{"formula": "amorphous GeSe2", "case": "one CH4 molecule, at one cell's lowest site, centred 3.61 Å from the nearest atom of the undisturbed glass, closest contact H to Se 3.09 Å, at rest", "xc": "r2SCAN+rVV10", "remark": "a learned potential made the glass", "harmonic wavenumber of the guest with the glass held still (7th highest mode) [cm-1]": 1310, "harmonic wavenumber of the guest with the glass held still (8th highest mode) [cm-1]": 1300, "harmonic wavenumber of the guest with the glass held still (9th highest mode) [cm-1]": 1300, "harmonic wavenumber of the guest with the glass held still (10th highest mode) [cm-1]": 180, "harmonic wavenumber of the guest with the glass held still (11th highest mode) [cm-1]": 140, "harmonic wavenumber of the guest with the glass held still (12th highest mode) [cm-1]": 120}
{"formula": "Sc2O3 (amorphous)", "case": "one H2 molecule, at one cell's bottleneck, in a ring of 3 Sc and 3 O atoms, centred 1.8 Å from the nearest atom of the undisturbed glass, closest contact H to Sc 1.94 Å, at the transition state", "xc": "r2SCAN+rVV10", "remark": "a learned potential made the glass; for the intact gas, which may also react with the glass", "harmonic wavenumber of the guest with the glass held still (highest mode) [cm-1]": 4040, "harmonic wavenumber of the guest with the glass held still (2nd highest mode) [cm-1]": 1480, "harmonic wavenumber of the guest with the glass held still (3rd highest mode) [cm-1]": 1220, "harmonic wavenumber of the guest with the glass held still (4th highest mode) [cm-1]": 1010, "harmonic wavenumber of the guest with the glass held still (5th highest mode) [cm-1]": 770}
{"formula": "Y2Si2O7 (amorphous)", "case": "one Ne atom, energetically preferred site in one glass model, centered 2.56 Å from the nearest atom of the unperturbed network, closest approach Ne–O at 2.60 Å, guest at rest", "xc": "r2SCAN+rVV10", "remark": "a learned potential made the glass", "harmonic wavenumber of the guest with the glass held still (highest mode) [cm-1]": 170, "harmonic wavenumber of the guest with the glass held still (2nd highest mode) [cm-1]": 140, "harmonic wavenumber of the guest with the glass held still (3rd highest mode) [cm-1]": 90}
{"formula": "SnO2 (amorphous)", "case": "one Ne atom, energetically preferred site in one glass model, centered 2.38 Å from the nearest atom of the unperturbed network, closest approach Ne–O at 2.49 Å, guest at rest", "xc": "r2SCAN+rVV10", "remark": "a learned potential made the glass", "harmonic wavenumber of the guest with the glass held still (highest mode) [cm-1]": 220, "harmonic wavenumber of the guest with the glass held still (2nd highest mode) [cm-1]": 150, "harmonic wavenumber of the guest with the glass held still (3rd highest mode) [cm-1]": 110}
{"formula": "Na2Si2O5 (amorphous)", "case": "one He atom, at one cell's bottleneck, in a ring of 2 Na, 4 Si and 6 O atoms, centred 1.56 Å from the nearest atom of the undisturbed glass, closest contact He to Na 2.22 Å, at the transition state", "xc": "r2SCAN+rVV10", "remark": "a learned potential made the glass; bonds of the glass change", "harmonic wavenumber of the guest with the glass held still (highest mode) [cm-1]": 470, "harmonic wavenumber of the guest with the glass held still (2nd highest mode) [cm-1]": 370}
{"formula": "amorphous HfAl2O5", "case": "one Ar atom, at one cell's bottleneck, in a ring of 4 Al, 1 Hf and 5 O atoms, centred 1.84 Å from the nearest atom of the undisturbed glass, closest contact Ar to O 2.38 Å, at the transition state", "xc": "r2SCAN+rVV10", "remark": "a learned potential made the glass", "harmonic wavenumber of the guest with the glass held still (highest mode) [cm-1]": 370, "harmonic wavenumber of the guest with the glass held still (2nd highest mode) [cm-1]": 300}
{"formula": "a-SiO2 (normal density, bond-switching model)", "case": "one Xe atom, at one cell's bottleneck, in a ring of 7 Si and 7 O atoms, centred 2.19 Å from the nearest atom of the undisturbed glass, closest contact Xe to O 2.77 Å, at the transition state", "xc": "r2SCAN+rVV10", "remark": "the glass is a bond-switching model", "harmonic wavenumber of the guest with the glass held still (highest mode) [cm-1]": 180, "harmonic wavenumber of the guest with the glass held still (2nd highest mode) [cm-1]": 140}
{"formula": "amorphous As2Se3", "case": "one CH4 molecule, at one cell's bottleneck, centred 1.76 Å from the nearest atom of the undisturbed glass, closest contact H to As 2.49 Å, at the transition state", "xc": "r2SCAN+rVV10", "remark": "a learned potential made the glass; one of the path's saddles is unconfirmed, so the barrier may be too low; a lower path may be missing", "harmonic wavenumber of the guest with the glass held still (7th highest mode) [cm-1]": 1320, "harmonic wavenumber of the guest with the glass held still (8th highest mode) [cm-1]": 1300, "harmonic wavenumber of the guest with the glass held still (9th highest mode) [cm-1]": 1270, "harmonic wavenumber of the guest with the glass held still (10th highest mode) [cm-1]": 400, "harmonic wavenumber of the guest with the glass held still (11th highest mode) [cm-1]": 310, "harmonic wavenumber of the guest with the glass held still (12th highest mode) [cm-1]": 270}